crystal, space group, system, functional, remark, result
SnMgP(101̄1) slab, R3̄m, slab thickness = 7.6 Å, DFT (PBEsol), -, γ_surf 0.6 J m⁻²
In₇Mg₂(0001) slab, P3̄1m, slab thickness = 7.3 Å, r²SCAN+SOC, "doubtful: the k-mesh, or the interpolation on it, may be too coarse", work function φ 4.3 eV
YSc5N6, P2/m, -, DFT (PBEsol), -, cell volume per atom 12 A^3/atom
Nb₂ScB₆, P6/mmm, -, DFT-LDA, doubtful: it includes the strain energy of another functional's geometry, E_form -0.9 eV/atom
HfTa4Nb2C7, C2/m, "neutral Ta-on-Nb antisite, 28-atom cell", PBEsol+DMFT, -, highest long-lived on-site d-electron moment in the paramagnetic (PM) phase 0.085 μB; highest instantaneous on-site magnetic moment of the d electrons 1.659 μB
NiCuPd₄Co₂Fe₈, I4/mmm, -, DFT (PBEsol), -, cell volume per atom 12 A^3/atom
Ir₂CaBaN₂, P4̄m2, "neutral Ca-on-Ir antisite defect, 24 atoms per supercell", BLYP, -, "near-Fermi-level density of states (DOS, window half-width ≈ 0.4 eV) 0.374 states/eV per atom"
Ga₂PdSrSi, C2, -, HSE06 hybrid DFT, -, calculated band-gap energy 0.0 eV